Relaxed structures from a DFT study of the reaction O-H* + (O)2GaMe* → (O)3Ga* + CH4 (later ligand exchange; following O-H* + GaMe3 → O-GaMe2* + CH4 and then O-H* + O-GaMe2* → (O)2GaMe* + CH4; the grafted Ga is bonded to three O of the surface) on hydroxylated monoclinic HfO2(001), with 7.6 bridging OH per nm²

They can include metastable forms, forms that only their symmetry keeps from distorting, and reference structures, such as a clean host or a free molecule. Many lattices were held, and may come from another functional. Learned potentials proposed many of the starting structures, and made any amorphous part.

A slab (1 C, 1 Ga, 17 H, 32 Hf and 72 O atoms), relaxed in r2SCAN+rVV10 with the first 36 atoms held:
123
Lattice="10.179 0 0 0 10.3684 0 0 0 27.5" pbc="T T F"
H 3.292 1.962 6
H 8.381 1.962 6.001
H 3.289 7.146 6
H 8.379 7.145 6
O 3.831 1.323 6.473
O 8.92 1.324 6.473
O 3.829 6.508 6.472
O 8.919 6.507 6.472
H 0.565 0.193 6.641
H 5.654 0.192 6.641
H 0.564 5.377 6.64
H 5.653 5.374 6.643
O 4.339 3.886 6.775
O 9.429 3.885 6.775
O 4.34 9.07 6.774
O 9.429 9.07 6.774
O 1.188 0.791 7.1
O 6.277 0.791 7.099
O 1.187 5.975 7.099
O 6.276 5.973 7.1
Hf 2.993 4.966 7.691
Hf 8.083 4.966 7.691
Hf 2.994 10.15 7.691
Hf 8.083 10.15 7.691
Hf 5.069 2.406 7.925
Hf 10.158 2.406 7.924
Hf 5.069 7.59 7.924
Hf 10.158 7.59 7.924
O 1.733 3.438 8.218
O 6.823 3.437 8.218
O 1.733 8.621 8.218
O 6.823 8.621 8.218
O 3.591 1.225 9.029
O 8.681 1.225 9.029
O 3.592 6.409 9.028
O 8.681 6.409 9.028
O 4.035 3.887 9.302
O 9.12 3.882 9.308
O 4.027 9.066 9.328
O 9.129 9.075 9.304
O 5.908 1.63 9.819
O 0.811 1.65 9.833
O 0.811 6.835 9.836
O 5.911 6.823 9.807
Hf 2.467 2.772 10.188
Hf 7.551 2.768 10.198
Hf 2.454 7.961 10.217
Hf 7.55 7.961 10.183
Hf 4.693 5.418 10.643
Hf 9.789 5.39 10.644
Hf 4.693 0.221 10.658
Hf 9.804 0.214 10.657
O 1.296 4.251 10.937
O 6.376 4.256 10.935
O 1.328 9.473 10.948
O 6.366 9.422 10.958
O 3.129 1.337 11.597
O 8.231 1.326 11.605
O 3.125 6.522 11.605
O 8.223 6.514 11.575
O 3.621 3.859 11.849
O 8.7 9.023 11.839
O 8.703 3.835 11.873
O 3.626 9.051 11.954
O 5.482 0.946 12.484
O 0.351 6.055 12.518
O 5.471 6.142 12.481
O 0.363 0.883 12.554
Hf 2.05 4.936 12.807
Hf 7.138 4.954 12.8
Hf 7.142 10.137 12.806
Hf 2.073 10.145 12.871
Hf 4.286 2.419 13.225
Hf 9.34 7.558 13.209
Hf 9.362 2.381 13.28
Hf 4.305 7.575 13.315
O 0.883 8.636 13.535
O 0.855 3.486 13.625
O 5.94 3.551 13.626
O 5.922 8.76 13.684
O 7.802 6.443 14.135
O 2.753 1.316 14.164
O 7.792 1.253 14.198
O 2.681 6.454 14.166
O 8.251 3.928 14.433
O 3.169 3.96 14.421
O 8.31 9.091 14.378
O 3.135 9.139 14.655
O 5.066 1.743 15.122
O 5.036 6.831 15.171
O 10.063 6.901 15.191
O 10.058 1.757 15.27
Hf 1.589 7.895 15.432
Hf 1.664 2.715 15.506
Hf 6.775 2.795 15.521
Hf 6.751 7.985 15.576
Hf 8.859 0.104 15.771
Hf 3.721 5.429 15.795
Hf 8.803 5.401 15.776
Hf 3.919 0.335 15.886
O 0.477 4.377 16.316
O 5.538 4.376 16.324
O 0.572 9.559 16.283
O 5.377 9.336 16.436
H 1.203 10.33 16.506
O 2.246 1.116 16.656
H 6.162 5.02 16.734
O 7.43 6.435 16.68
O 2.52 6.711 16.729
O 7.452 1.283 16.757
O 7.877 9.143 16.895
O 2.9 3.797 16.964
O 8.005 3.831 16.981
H 1.04 4.839 16.957
H 3.523 3.213 17.417
H 8.565 3.181 17.415
O 4.764 1.121 17.702
Ga 6.448 10.3 17.756
H 4.245 1.093 18.511
C 6.677 9.959 19.656
H 6.44 8.913 19.865
H 7.72 10.124 19.935
H 6.043 0.226 20.277

A slab (1 C, 1 Ga, 17 H, 32 Hf and 72 O atoms), relaxed in r2SCAN+rVV10 with the first 36 atoms held:
123
Lattice="10.179 0 0 0 10.3684 0 0 0 27.5" pbc="T T F"
H 3.292 1.962 6
H 8.381 1.962 6.001
H 3.289 7.146 6
H 8.379 7.145 6
O 3.831 1.323 6.473
O 8.92 1.324 6.473
O 3.829 6.508 6.472
O 8.919 6.507 6.472
H 0.565 0.193 6.641
H 5.654 0.192 6.641
H 0.564 5.377 6.64
H 5.653 5.374 6.643
O 4.339 3.886 6.775
O 9.429 3.885 6.775
O 4.34 9.07 6.774
O 9.429 9.07 6.774
O 1.188 0.791 7.1
O 6.277 0.791 7.099
O 1.187 5.975 7.099
O 6.276 5.973 7.1
Hf 2.993 4.966 7.691
Hf 8.083 4.966 7.691
Hf 2.994 10.15 7.691
Hf 8.083 10.15 7.691
Hf 5.069 2.406 7.925
Hf 10.158 2.406 7.924
Hf 5.069 7.59 7.924
Hf 10.158 7.59 7.924
O 1.733 3.438 8.218
O 6.823 3.437 8.218
O 1.733 8.621 8.218
O 6.823 8.621 8.218
O 3.591 1.225 9.029
O 8.681 1.225 9.029
O 3.592 6.409 9.028
O 8.681 6.409 9.028
O 4.033 3.885 9.301
O 9.122 3.883 9.304
O 4.027 9.068 9.328
O 9.13 9.074 9.307
O 5.902 1.642 9.826
O 0.812 1.65 9.833
O 0.812 6.835 9.832
O 5.908 6.828 9.81
Hf 2.467 2.771 10.191
Hf 7.553 2.767 10.194
Hf 2.451 7.967 10.217
Hf 7.548 7.964 10.184
Hf 4.692 5.413 10.638
Hf 9.79 5.392 10.64
Hf 4.694 0.222 10.659
Hf 9.808 0.214 10.661
O 1.296 4.253 10.935
O 6.378 4.256 10.927
O 6.385 9.453 10.931
O 1.329 9.474 10.954
O 3.13 1.336 11.604
O 8.23 1.329 11.606
O 3.126 6.525 11.603
O 8.224 6.516 11.573
O 8.702 3.837 11.866
O 3.618 3.853 11.854
O 8.703 9.028 11.854
O 3.629 9.054 11.951
O 5.472 0.929 12.506
O 0.357 6.067 12.507
O 5.463 6.12 12.468
O 0.364 0.889 12.554
Hf 2.049 4.937 12.808
Hf 7.135 4.954 12.787
Hf 7.142 10.134 12.805
Hf 2.085 10.157 12.887
Hf 4.275 2.41 13.242
Hf 9.354 7.56 13.207
Hf 9.356 2.381 13.272
Hf 4.301 7.566 13.292
O 0.877 8.653 13.537
O 0.836 3.505 13.624
O 5.937 3.549 13.627
O 5.982 8.672 13.582
O 7.816 6.434 14.127
O 7.789 1.241 14.201
O 2.727 1.346 14.172
O 2.678 6.459 14.165
O 8.248 3.931 14.426
O 3.163 3.97 14.425
O 8.321 9.081 14.429
O 3.125 9.162 14.651
O 5.069 6.776 15.12
O 5.044 1.769 15.166
O 10.081 6.905 15.184
O 10.046 1.758 15.257
Hf 1.609 7.912 15.426
Hf 1.658 2.725 15.504
Hf 6.761 2.831 15.51
Hf 6.762 7.932 15.512
Hf 8.886 0.123 15.774
Hf 3.724 5.43 15.796
Hf 8.824 5.403 15.767
Hf 3.903 0.363 16
O 5.37 9.246 16.189
O 0.47 4.384 16.322
O 5.54 4.386 16.349
O 0.565 9.568 16.3
H 1.193 10.348 16.536
O 2.187 1.157 16.676
O 7.482 6.466 16.687
O 2.555 6.742 16.724
O 7.507 1.346 16.755
H 6.164 5.011 16.779
O 2.886 3.816 16.962
O 8 3.86 16.979
H 1.038 4.817 16.978
O 7.802 9.216 16.988
H 8.554 3.198 17.401
Ga 6.358 10.338 17.426
H 3.395 3.247 17.554
O 4.783 0.772 17.783
H 6.881 8.312 19.404
H 5.617 9.569 19.686
H 7.361 9.946 19.941
C 6.588 9.174 20.002
H 6.493 8.879 21.048

A slab (1 Ga, 13 H, 32 Hf and 72 O atoms), relaxed in r2SCAN+rVV10 with the first 36 atoms held:
118
Lattice="10.179 0 0 0 10.3684 0 0 0 27.5" pbc="T T F"
H 3.292 1.962 6
H 8.381 1.962 6.001
H 3.289 7.146 6
H 8.379 7.145 6
O 3.831 1.323 6.473
O 8.92 1.324 6.473
O 3.829 6.508 6.472
O 8.919 6.507 6.472
H 0.565 0.193 6.641
H 5.654 0.192 6.641
H 0.564 5.377 6.64
H 5.653 5.374 6.643
O 4.339 3.886 6.775
O 9.429 3.885 6.775
O 4.34 9.07 6.774
O 9.429 9.07 6.774
O 1.188 0.791 7.1
O 6.277 0.791 7.099
O 1.187 5.975 7.099
O 6.276 5.973 7.1
Hf 2.993 4.966 7.691
Hf 8.083 4.966 7.691
Hf 2.994 10.15 7.691
Hf 8.083 10.15 7.691
Hf 5.069 2.406 7.925
Hf 10.158 2.406 7.924
Hf 5.069 7.59 7.924
Hf 10.158 7.59 7.924
O 1.733 3.438 8.218
O 6.823 3.437 8.218
O 1.733 8.621 8.218
O 6.823 8.621 8.218
O 3.591 1.225 9.029
O 8.681 1.225 9.029
O 3.592 6.409 9.028
O 8.681 6.409 9.028
O 4.034 3.889 9.309
O 9.121 3.88 9.306
O 4.032 9.069 9.322
O 9.123 9.074 9.307
O 0.81 1.65 9.828
O 5.909 1.633 9.823
O 0.814 6.832 9.827
O 5.909 6.825 9.812
Hf 2.465 2.769 10.189
Hf 7.551 2.771 10.202
Hf 2.459 7.959 10.207
Hf 7.546 7.964 10.19
Hf 4.692 5.419 10.648
Hf 9.796 5.388 10.641
Hf 4.698 0.221 10.663
Hf 9.79 0.219 10.65
O 1.303 4.248 10.939
O 6.377 4.259 10.939
O 1.322 9.476 10.925
O 6.366 9.425 10.973
O 3.133 1.34 11.598
O 8.225 1.328 11.602
O 3.129 6.524 11.596
O 8.221 6.51 11.578
O 8.707 3.835 11.873
O 3.626 3.859 11.872
O 3.625 9.045 11.928
O 8.691 9.028 11.853
O 0.364 0.896 12.534
O 5.475 0.944 12.505
O 0.358 6.057 12.496
O 5.47 6.14 12.496
Hf 2.053 4.938 12.821
Hf 7.137 4.955 12.8
Hf 2.05 10.129 12.829
Hf 7.153 10.153 12.829
Hf 4.281 2.424 13.243
Hf 9.331 7.539 13.207
Hf 9.385 2.391 13.287
Hf 4.295 7.583 13.308
O 0.859 8.634 13.5
O 0.867 3.506 13.647
O 5.951 3.526 13.62
O 5.908 8.797 13.715
O 7.759 6.461 14.147
O 2.732 1.29 14.153
O 7.832 1.263 14.197
O 2.718 6.429 14.151
O 8.259 3.943 14.427
O 8.317 9.082 14.42
O 3.181 3.934 14.472
O 3.119 9.106 14.569
O 10.077 6.824 15.126
O 5.078 1.715 15.185
O 5.034 6.904 15.21
O 10.118 1.752 15.268
Hf 1.515 7.956 15.449
Hf 6.799 2.781 15.495
Hf 1.695 2.761 15.562
Hf 6.75 7.997 15.58
Hf 3.822 0.286 15.738
Hf 9.024 0.06 15.793
Hf 8.787 5.407 15.783
Hf 3.704 5.491 15.81
O 0.534 9.475 16.229
O 0.428 4.359 16.349
O 5.516 4.36 16.291
O 5.32 9.49 16.52
O 2.58 1.354 16.748
O 7.453 6.494 16.689
O 2.531 6.802 16.715
O 7.531 1.318 16.766
H 6.12 4.927 16.809
O 7.953 3.854 16.979
O 2.817 3.983 17.041
H 0.991 4.788 17.013
O 7.876 9.154 16.967
H 8.464 3.213 17.482
H 3.348 3.373 17.564
Ga 6.598 10.319 17.644
O 6.06 0.437 19.269
H 5.468 10.166 19.676

A slab (1 Ga, 13 H, 32 Hf and 72 O atoms), relaxed in r2SCAN+rVV10 with the first 36 atoms held:
118
Lattice="10.179 0 0 0 10.3684 0 0 0 27.5" pbc="T T F"
H 3.292 1.962 6
H 8.381 1.962 6.001
H 3.289 7.146 6
H 8.379 7.145 6
O 3.831 1.323 6.473
O 8.92 1.324 6.473
O 3.829 6.508 6.472
O 8.919 6.507 6.472
H 0.565 0.193 6.641
H 5.654 0.192 6.641
H 0.564 5.377 6.64
H 5.653 5.374 6.643
O 4.339 3.886 6.775
O 9.429 3.885 6.775
O 4.34 9.07 6.774
O 9.429 9.07 6.774
O 1.188 0.791 7.1
O 6.277 0.791 7.099
O 1.187 5.975 7.099
O 6.276 5.973 7.1
Hf 2.993 4.966 7.691
Hf 8.083 4.966 7.691
Hf 2.994 10.15 7.691
Hf 8.083 10.15 7.691
Hf 5.069 2.406 7.925
Hf 10.158 2.406 7.924
Hf 5.069 7.59 7.924
Hf 10.158 7.59 7.924
O 1.733 3.438 8.218
O 6.823 3.437 8.218
O 1.733 8.621 8.218
O 6.823 8.621 8.218
O 3.591 1.225 9.029
O 8.681 1.225 9.029
O 3.592 6.409 9.028
O 8.681 6.409 9.028
O 4.032 3.887 9.307
O 9.122 3.88 9.304
O 4.03 9.07 9.325
O 9.126 9.074 9.308
O 0.812 1.647 9.829
O 5.903 1.642 9.828
O 0.815 6.831 9.824
O 5.907 6.829 9.813
Hf 2.465 2.769 10.192
Hf 7.554 2.769 10.199
Hf 2.455 7.963 10.209
Hf 7.545 7.968 10.19
Hf 4.691 5.416 10.642
Hf 9.795 5.39 10.637
Hf 4.698 0.222 10.664
Hf 9.798 0.216 10.656
O 1.301 4.248 10.937
O 6.378 4.258 10.931
O 6.381 9.449 10.948
O 1.324 9.473 10.94
O 3.13 1.341 11.61
O 8.23 1.328 11.603
O 3.129 6.525 11.595
O 8.221 6.512 11.576
O 8.704 3.835 11.868
O 3.623 3.855 11.871
O 3.626 9.05 11.936
O 8.697 9.03 11.859
O 0.371 0.9 12.541
O 5.469 0.935 12.515
O 0.364 6.069 12.486
O 5.463 6.125 12.482
Hf 2.05 4.938 12.818
Hf 7.135 4.955 12.788
Hf 7.152 10.151 12.826
Hf 2.065 10.14 12.854
Hf 4.275 2.418 13.249
Hf 9.344 7.543 13.205
Hf 9.369 2.381 13.283
Hf 4.294 7.574 13.293
O 0.862 8.65 13.516
O 0.843 3.518 13.643
O 5.942 3.531 13.622
O 5.957 8.721 13.628
O 2.706 6.438 14.149
O 7.779 6.45 14.135
O 2.739 1.303 14.188
O 7.809 1.26 14.198
O 8.254 3.943 14.423
O 8.325 9.079 14.445
O 3.17 3.941 14.461
O 3.119 9.147 14.605
O 10.097 6.821 15.119
O 5.069 1.725 15.205
O 5.058 6.845 15.156
O 10.087 1.75 15.26
Hf 6.789 2.813 15.489
Hf 1.531 7.965 15.452
Hf 6.75 7.961 15.531
Hf 1.661 2.773 15.555
Hf 9.029 0.054 15.813
Hf 3.797 0.344 15.841
Hf 8.803 5.411 15.772
Hf 3.703 5.484 15.796
O 5.521 4.375 16.302
O 5.324 9.345 16.283
O 0.505 9.442 16.272
O 0.424 4.365 16.377
O 7.48 6.5 16.689
O 2.547 6.803 16.717
O 2.408 1.35 16.753
O 7.554 1.357 16.766
H 6.13 4.961 16.794
O 7.96 3.868 16.98
O 2.837 3.971 17.031
H 0.999 4.8 17.027
O 7.806 9.2 17.02
Ga 6.436 0.016 17.367
H 8.512 3.212 17.414
H 3.393 3.344 17.508
O 4.929 0.918 17.969
H 4.454 0.658 18.764

A slab (1 Ga, 13 H, 32 Hf and 72 O atoms), relaxed in r2SCAN+rVV10 with the first 36 atoms held:
118
Lattice="10.179 0 0 0 10.3684 0 0 0 27.5" pbc="T T F"
H 3.292 1.962 6
H 8.381 1.962 6.001
H 3.289 7.146 6
H 8.379 7.145 6
O 3.831 1.323 6.473
O 8.92 1.324 6.473
O 3.829 6.508 6.472
O 8.919 6.507 6.472
H 0.565 0.193 6.641
H 5.654 0.192 6.641
H 0.564 5.377 6.64
H 5.653 5.374 6.643
O 4.339 3.886 6.775
O 9.429 3.885 6.775
O 4.34 9.07 6.774
O 9.429 9.07 6.774
O 1.188 0.791 7.1
O 6.277 0.791 7.099
O 1.187 5.975 7.099
O 6.276 5.973 7.1
Hf 2.993 4.966 7.691
Hf 8.083 4.966 7.691
Hf 2.994 10.15 7.691
Hf 8.083 10.15 7.691
Hf 5.069 2.406 7.925
Hf 10.158 2.406 7.924
Hf 5.069 7.59 7.924
Hf 10.158 7.59 7.924
O 1.733 3.438 8.218
O 6.823 3.437 8.218
O 1.733 8.621 8.218
O 6.823 8.621 8.218
O 3.591 1.225 9.029
O 8.681 1.225 9.029
O 3.592 6.409 9.028
O 8.681 6.409 9.028
O 4.032 3.886 9.307
O 9.123 3.88 9.303
O 4.03 9.071 9.325
O 9.128 9.074 9.306
O 0.811 1.65 9.831
O 5.901 1.645 9.83
O 0.814 6.834 9.825
O 5.906 6.831 9.815
Hf 2.466 2.768 10.193
Hf 7.554 2.768 10.197
Hf 2.455 7.964 10.209
Hf 7.546 7.969 10.188
Hf 4.691 5.414 10.64
Hf 9.795 5.39 10.636
Hf 4.698 0.223 10.665
Hf 9.8 0.215 10.656
O 1.304 4.251 10.934
O 6.379 4.258 10.929
O 1.327 9.477 10.937
O 6.386 9.459 10.938
O 3.128 1.341 11.615
O 8.23 1.328 11.605
O 3.13 6.526 11.594
O 8.221 6.51 11.574
O 8.704 3.834 11.866
O 3.623 3.851 11.873
O 8.699 9.028 11.853
O 3.627 9.05 11.934
O 0.368 0.896 12.546
O 5.465 0.93 12.522
O 0.365 6.066 12.484
O 5.459 6.114 12.48
Hf 2.052 4.939 12.816
Hf 7.133 4.952 12.785
Hf 7.154 10.15 12.821
Hf 2.069 10.142 12.857
Hf 9.348 7.544 13.199
Hf 4.269 2.413 13.258
Hf 9.368 2.381 13.282
Hf 4.296 7.572 13.286
O 0.869 8.643 13.506
O 0.841 3.52 13.636
O 5.939 3.527 13.624
O 5.977 8.693 13.592
O 2.705 6.439 14.148
O 7.785 6.448 14.128
O 2.731 1.301 14.199
O 7.805 1.261 14.204
O 8.25 3.943 14.419
O 8.335 9.086 14.434
O 3.168 3.944 14.467
O 3.122 9.149 14.604
O 5.067 6.837 15.143
O 10.093 6.829 15.122
O 5.057 1.728 15.22
O 10.081 1.761 15.263
Hf 1.534 7.969 15.445
Hf 6.787 2.807 15.483
Hf 6.764 7.952 15.507
Hf 1.655 2.789 15.553
Hf 9.034 0.055 15.812
Hf 8.799 5.411 15.768
Hf 3.706 5.497 15.795
Hf 3.79 0.341 15.866
O 5.358 9.352 16.204
O 5.51 4.36 16.319
O 0.524 9.465 16.255
O 0.408 4.369 16.378
O 7.471 6.491 16.683
O 2.565 6.829 16.713
O 2.43 1.409 16.769
O 7.541 1.355 16.784
H 6.125 4.954 16.797
O 7.956 3.862 16.975
O 2.804 4.02 17.04
H 0.987 4.794 17.031
O 7.828 9.185 17.007
Ga 6.443 10.351 17.341
H 8.523 3.21 17.396
H 3.319 3.37 17.527
O 4.826 0.611 17.991
H 4.733 1.395 18.541

A slab (1 Ga, 13 H, 32 Hf and 72 O atoms), relaxed in r2SCAN+rVV10 with the first 36 atoms held:
118
Lattice="10.179 0 0 0 10.3684 0 0 0 27.5" pbc="T T F"
H 3.292 1.962 6
H 8.381 1.962 6.001
H 3.289 7.146 6
H 8.379 7.145 6
O 3.831 1.323 6.473
O 8.92 1.324 6.473
O 3.829 6.508 6.472
O 8.919 6.507 6.472
H 0.565 0.193 6.641
H 5.654 0.192 6.641
H 0.564 5.377 6.64
H 5.653 5.374 6.643
O 4.339 3.886 6.775
O 9.429 3.885 6.775
O 4.34 9.07 6.774
O 9.429 9.07 6.774
O 1.188 0.791 7.1
O 6.277 0.791 7.099
O 1.187 5.975 7.099
O 6.276 5.973 7.1
Hf 2.993 4.966 7.691
Hf 8.083 4.966 7.691
Hf 2.994 10.15 7.691
Hf 8.083 10.15 7.691
Hf 5.069 2.406 7.925
Hf 10.158 2.406 7.924
Hf 5.069 7.59 7.924
Hf 10.158 7.59 7.924
O 1.733 3.438 8.218
O 6.823 3.437 8.218
O 1.733 8.621 8.218
O 6.823 8.621 8.218
O 3.591 1.225 9.029
O 8.681 1.225 9.029
O 3.592 6.409 9.028
O 8.681 6.409 9.028
O 4.033 3.884 9.301
O 9.123 3.883 9.304
O 4.027 9.069 9.329
O 9.13 9.074 9.308
O 0.812 1.65 9.832
O 5.899 1.646 9.828
O 0.813 6.835 9.831
O 5.907 6.83 9.812
Hf 2.467 2.771 10.192
Hf 7.554 2.767 10.194
Hf 2.452 7.967 10.217
Hf 7.548 7.966 10.185
Hf 4.692 5.412 10.637
Hf 9.79 5.392 10.639
Hf 4.694 0.222 10.659
Hf 9.808 0.214 10.661
O 1.297 4.252 10.937
O 6.381 4.258 10.924
O 6.39 9.461 10.925
O 1.33 9.474 10.953
O 3.131 1.337 11.604
O 8.23 1.329 11.606
O 3.127 6.525 11.603
O 8.224 6.516 11.573
O 8.702 3.836 11.865
O 3.618 3.852 11.856
O 8.704 9.029 11.856
O 3.63 9.054 11.952
O 5.469 0.925 12.513
O 0.358 6.067 12.505
O 5.459 6.111 12.47
O 0.366 0.891 12.552
Hf 2.049 4.937 12.81
Hf 7.137 4.954 12.786
Hf 7.142 10.135 12.806
Hf 2.085 10.158 12.887
Hf 4.273 2.411 13.244
Hf 9.356 7.559 13.207
Hf 9.356 2.38 13.273
Hf 4.303 7.564 13.289
O 0.877 8.654 13.537
O 0.834 3.507 13.628
O 5.938 3.545 13.624
O 5.997 8.653 13.56
O 7.819 6.433 14.126
O 7.789 1.241 14.202
O 2.724 1.346 14.172
O 2.679 6.46 14.165
O 8.248 3.932 14.424
O 3.162 3.97 14.427
O 8.324 9.082 14.44
O 3.122 9.166 14.652
O 5.07 6.78 15.12
O 5.036 1.778 15.178
O 10.085 6.902 15.181
O 10.047 1.754 15.256
Hf 1.608 7.914 15.427
Hf 1.657 2.726 15.507
Hf 6.759 2.835 15.507
Hf 6.769 7.925 15.505
Hf 8.886 0.126 15.782
Hf 3.724 5.434 15.797
Hf 8.828 5.4 15.769
Hf 3.898 0.362 15.998
O 5.39 9.272 16.133
O 0.469 4.381 16.327
O 5.538 4.389 16.347
O 0.565 9.569 16.302
H 1.19 10.346 16.547
O 2.188 1.161 16.681
O 7.489 6.467 16.684
O 2.561 6.751 16.723
O 7.503 1.351 16.751
H 6.16 5.004 16.792
O 2.883 3.823 16.962
O 7.994 3.86 16.975
H 1.034 4.799 16.996
O 7.801 9.216 17.013
H 8.522 3.201 17.434
Ga 6.357 10.34 17.403
H 3.376 3.264 17.575
O 4.777 0.725 17.803
